Q: What does PBEsol give for ZrMoTiC (P6_3mc) (remark: without LO-TO splitting)?
A: The highest optical phonon frequency at Γ is 664 cm⁻¹.